{"compound": "amorphous In-Zn oxide (In:Zn = 1:3)", "system": "O atom (bonded to 3 In and 1 Zn at 1.94 to 2.15 Å), defect-free, quenched sample 5", "method": "HSE06 on r²SCAN geometries", "remark": "such values missed their lab check; a learned potential made the glass; the sign means little, as η is near 1", "C_Q(¹⁷O) [MHz]": -2.07}
{"compound": "amorphous In-Ga-Zn oxide (In:Ga:Zn = 1:3:6)", "system": "O atom (bonded to 1 In and 3 Zn; 3.17 Å from the defect) at interstitial H (charge +1; as a hydroxyl; nearest metals Ga at 2.4 Å, Zn at 2.6 Å, Zn at 2.6 Å, Ga at 2.8 Å and Zn at 3.1 Å)", "method": "r²SCAN", "remark": "such values missed their lab check; a learned potential made the glass; the sign means little, as η is near 1", "C_Q(¹⁷O) [MHz]": 1.60, "electric-field-gradient (EFG) asymmetry η": 0.93}
{"compound": "amorphous Ga-Zn oxide (Ga:Zn = 2:1)", "system": "O atom (bonded to 2 Ga and 1 Zn; 3.49 Å from the defect) at interstitial H (charge +1; as a hydroxyl; nearest metals Zn at 2.4 Å, Zn at 2.5 Å, Ga at 2.6 Å, Zn at 2.7 Å and Ga at 3.0 Å)", "method": "LAK on r²SCAN geometries", "remark": "such values missed their lab check; a learned potential made the glass; includes a lasting rearrangement of the glass", "C_Q(¹⁷O) [MHz]": 5.19}
{"compound": "a-In-Zn-O (cation ratio In:Zn = 1:2)", "system": "O atom (bonded to 1 In and 3 Zn; to 2 In and 2 Zn without the defect; 2.45 Å from the defect) at an O vacancy holding two H (charge +2; as one H on metal and a hydroxyl; the missing O was bonded to 1 In and 3 Zn; nearest metals Zn at 1.9 Å, Zn at 2.0 Å, In at 2.2 Å, Zn at 2.2 Å and Zn at 2.8 Å)", "method": "HSE06 on r²SCAN geometries", "remark": "such values missed their lab check; a learned potential made the glass", "C_Q(¹⁷O) [MHz]": -2.35}
{"compound": "amorphous InGaZnO_x (In/Ga/Zn molar ratio 2/1/3)", "system": "O atom (bonded to 3 In and 1 Ga; to 3 In without the defect; 2.71 Å from the defect) at interstitial H (charge +1; as a hydroxyl; nearest metals Zn at 2.3 Å, Ga at 2.5 Å, Ga at 2.6 Å, In at 2.6 Å and In at 2.9 Å)", "method": "LAK on r²SCAN geometries", "remark": "such values missed their lab check; a learned potential made the glass", "C_Q(¹⁷O) [MHz]": 1.49}
{"compound": "a-Ga-Zn-O (cation ratio Ga:Zn = 1:5)", "system": "O atom (bonded to 1 Ga and 2 Zn; 1.50 Å from the defect) at interstitial H (charge -1; as a hydroxyl; nearest metals Zn at 2.5 Å, Zn at 2.5 Å, Zn at 2.6 Å, Zn at 2.6 Å and Zn at 2.9 Å)", "method": "LAK on r²SCAN geometries", "remark": "such values missed their lab check; a learned potential made the glass; it may ionize in a larger cell; metals trap two of the electrons, and in HSE06 such forms are almost never as stable as charge +1; includes a lasting rearrangement of the glass", "C_Q(¹⁷O) [MHz]": 2.37}
{"compound": "glassy Ga2O3", "system": "O atom (bonded to 3 Ga at 1.85 to 1.95 Å), defect-free, quenched sample 8", "method": "r²SCAN", "remark": "such values missed their lab check; a learned potential made the glass", "C_Q(¹⁷O) [MHz]": 5.00, "electric-field-gradient (EFG) asymmetry η": 0.76}
{"compound": "amorphous InGaZnO_x (In/Ga/Zn molar ratio 1/3/2)", "system": "O atom (bonded to 3 Ga; 2.86 Å from the defect) at an O vacancy with one H 2.2 Å away (charge -1; as H on metal; the missing O was bonded to 3 Ga; the metals nearest to the vacant site are Ga at 1.6 Å, Ga at 1.6 Å, Ga at 2.5 Å, Ga at 3.2 Å and Ga at 3.3 Å)", "method": "r²SCAN", "remark": "such values missed their lab check; a learned potential made the glass; metals trap two of the electrons, and in HSE06 such forms are almost never as stable as charge +1", "C_Q(¹⁷O) [MHz]": 6.76, "electric-field-gradient (EFG) asymmetry η": 0.14}
{"compound": "amorphous InGaZnO_x (In/Ga/Zn molar ratio 3/2/1)", "system": "O atom (bonded to 2 In, 1 Ga and 1 Zn; 3.32 Å from the defect) at an O vacancy holding one H (charge -1; as H on metal; the missing O was bonded to 2 In and 2 Ga; nearest metals Ga at 1.6 Å, In at 2.1 Å, Ga at 2.2 Å, In at 2.8 Å and Zn at 3.4 Å)", "method": "LAK on r²SCAN geometries", "remark": "such values missed their lab check; a learned potential made the glass; it may ionize in a larger cell; metals trap two of the electrons, and in HSE06 such forms are almost never as stable as charge +1", "C_Q(¹⁷O) [MHz]": -2.55}
{"compound": "amorphous In-Ga oxide (In:Ga = 1:1)", "system": "O atom (bonded to 2 In and 2 Ga; 2.81 Å from the defect) at interstitial H (charge -1; as H on metal; nearest metals Ga at 1.5 Å, Ga at 1.7 Å, Ga at 2.9 Å, In at 3.0 Å and In at 3.3 Å)", "method": "HSE06 on r²SCAN geometries", "remark": "such values missed their lab check; a learned potential made the glass; usually not the lowest form at this charge", "C_Q(¹⁷O) [MHz]": 2.69}
{"compound": "a-In-Zn-O (cation ratio In:Zn = 2:1)", "system": "O atom (bonded to 2 In and 1 Zn; 2.69 Å from the defect) at an O vacancy with one H 2.5 Å away (charge -1; as H on metal; the missing O was bonded to 4 In; the metals nearest to the vacant site are In at 1.6 Å, In at 1.9 Å, In at 2.4 Å, In at 2.6 Å and Zn at 3.6 Å)", "method": "HSE06 on r²SCAN geometries", "remark": "such values missed their lab check; a learned potential made the glass; it may ionize in a larger cell; metals trap two of the electrons, and in HSE06 such forms are almost never as stable as charge +1", "C_Q(¹⁷O) [MHz]": 4.85}
{"compound": "amorphous InGaZnO_x (In/Ga/Zn molar ratio 3/1/1)", "system": "O atom (bonded to 2 In and 1 Ga; to 3 In and 1 Ga without the defect; 1.82 Å from the defect) at interstitial H (charge -1; as a hydroxyl; nearest metals Ga at 2.5 Å, In at 2.7 Å, Ga at 2.7 Å, In at 2.9 Å and Ga at 3.1 Å)", "method": "LAK on r²SCAN geometries", "remark": "such values missed their lab check; a learned potential made the glass; it may ionize in a larger cell; metals trap two of the electrons, and in HSE06 such forms are almost never as stable as charge +1; includes a lasting rearrangement of the glass", "C_Q(¹⁷O) [MHz]": -3.04}
{"compound": "a-In-Ga-O (cation ratio In:Ga = 1:5)", "system": "O atom (bonded to 2 In and 1 Ga; 2.89 Å from the defect) at an O vacancy holding one H (charge -1; as H on metal; the missing O was bonded to 1 In and 2 Ga; nearest metals Ga at 1.8 Å, In at 2.1 Å, Ga at 2.1 Å, Ga at 3.4 Å and Ga at 3.6 Å)", "method": "LAK on r²SCAN geometries", "remark": "such values missed their lab check; a learned potential made the glass; metals trap two of the electrons, and in HSE06 such forms are almost never as stable as charge +1", "C_Q(¹⁷O) [MHz]": 4.00}
{"compound": "amorphous In-Zn oxide (In:Zn = 1:1)", "system": "O atom (bonded to 3 In at 2.12 to 2.16 Å), defect-free, quenched sample 7", "method": "HSE06 on r²SCAN geometries", "remark": "such values missed their lab check; a learned potential made the glass", "C_Q(¹⁷O) [MHz]": 4.89}
{"compound": "amorphous InGaZnO4 of low density (4.75 g/cm³)", "system": "O atom (bonded to 3 In and 1 Zn; 3.91 Å from the defect) at an O vacancy (charge +2; the missing O was bonded to 1 In, 1 Ga and 2 Zn; nearest metals Zn at 1.9 Å, Ga at 2.2 Å, In at 2.6 Å, Zn at 2.7 Å and Zn at 3.0 Å)", "method": "r²SCAN", "remark": "such values missed their lab check; a learned potential made the glass; includes a lasting rearrangement of the glass", "C_Q(¹⁷O) [MHz]": 2.73, "electric-field-gradient (EFG) asymmetry η": 0.37}
{"compound": "amorphous InGaZnO_x (In/Ga/Zn molar ratio 2/1/2)", "system": "O atom (bonded to 3 In at 2.04 to 2.07 Å), defect-free, quenched sample 5", "method": "r²SCAN", "remark": "such values missed their lab check; a learned potential made the glass", "C_Q(¹⁷O) [MHz]": 4.54, "electric-field-gradient (EFG) asymmetry η": 0.35}
{"compound": "amorphous In-Ga-Zn oxide (In:Ga:Zn = 1:2:1)", "system": "O atom (bonded to 2 In and 2 Zn at 1.96 to 2.10 Å), defect-free, quenched sample 6", "method": "r²SCAN", "remark": "such values missed their lab check; a learned potential made the glass", "C_Q(¹⁷O) [MHz]": -2.17, "electric-field-gradient (EFG) asymmetry η": 0.65}
{"compound": "amorphous InGaZnO_x (In/Ga/Zn molar ratio 2/3/1)", "system": "O atom (bonded to 2 In, 1 Ga and 1 Zn; 3.89 Å from the defect) at interstitial H (charge +1; as a hydroxyl; nearest metals Zn at 2.5 Å, In at 2.7 Å, Zn at 2.7 Å, In at 2.8 Å and Ga at 3.1 Å)", "method": "LAK on r²SCAN geometries", "remark": "such values missed their lab check; a learned potential made the glass; includes a lasting rearrangement of the glass", "C_Q(¹⁷O) [MHz]": 3.50}
{"compound": "a-Ga-Zn-O (cation ratio Ga:Zn = 1:2)", "system": "O atom (bonded to 1 Ga and 2 Zn at 1.84 to 1.89 Å), defect-free, quenched sample 7", "method": "r²SCAN", "remark": "such values missed their lab check; a learned potential made the glass", "C_Q(¹⁷O) [MHz]": 4.54, "electric-field-gradient (EFG) asymmetry η": 0.78}
{"compound": "a-Ga-Zn-O (cation ratio Ga:Zn = 5:1)", "system": "O atom (neighbours Ga at 1.84 Å (which has 4 O), Ga at 1.89 Å (4 O), Ga at 1.92 Å (4 O); 2.33 Å from the defect) at an O vacancy (charge +2; the missing O was bonded to 3 Ga; nearest metals Ga at 1.9 Å, Ga at 2.2 Å, Ga at 2.3 Å, Ga at 3.0 Å and Ga at 3.5 Å)", "method": "r²SCAN", "remark": "such values missed their lab check; a learned potential made the glass", "C_Q(¹⁷O) [MHz]": 6.39, "electric-field-gradient (EFG) asymmetry η": 0.54}
{"compound": "amorphous InGaZnO_x (In/Ga/Zn molar ratio 1/4/1)", "system": "O atom (neighbours Ga at 1.91 Å (which has 4 O), Zn at 2.06 Å (3 O), Ga at 2.08 Å (5 O), In at 2.16 Å (5 O); 2.48 Å from the defect) at interstitial H (charge -1; as H on metal; nearest metals Zn at 1.6 Å, Ga at 1.8 Å, Ga at 2.4 Å, Ga at 2.8 Å and Ga at 2.9 Å)", "method": "r²SCAN", "remark": "such values missed their lab check; a learned potential made the glass; usually not the lowest form at this charge; includes a lasting rearrangement of the glass", "C_Q(¹⁷O) [MHz]": -1.78, "electric-field-gradient (EFG) asymmetry η": 0.24}
{"compound": "a-Ga-Zn-O (cation ratio Ga:Zn = 1:1)", "system": "O atom (bonded to 2 Ga and 1 Zn at 1.82 to 1.94 Å), defect-free, quenched sample 8", "method": "HSE06 on r²SCAN geometries", "remark": "such values missed their lab check; a learned potential made the glass", "C_Q(¹⁷O) [MHz]": 5.71}
{"compound": "a-In-Ga-O (cation ratio In:Ga = 1:2)", "system": "O atom (bonded to 1 In and 3 Ga; to 1 In and 2 Ga without the defect; 3.77 Å from the defect) at interstitial H (charge -1; as a hydroxyl; nearest metals Ga at 2.3 Å, In at 2.5 Å, In at 2.5 Å, In at 2.8 Å and Ga at 3.1 Å)", "method": "HSE06 on r²SCAN geometries", "remark": "such values missed their lab check; a learned potential made the glass; metals trap two of the electrons, and in HSE06 such forms are almost never as stable as charge +1; includes a lasting rearrangement of the glass", "C_Q(¹⁷O) [MHz]": -2.04}
{"compound": "amorphous InGaZnO_x (In/Ga/Zn molar ratio 4/1/1)", "system": "O atom (bonded to 3 In at 2.09 to 2.11 Å), defect-free, quenched sample 5", "method": "HSE06 on r²SCAN geometries", "remark": "such values missed their lab check; a learned potential made the glass", "C_Q(¹⁷O) [MHz]": 4.85}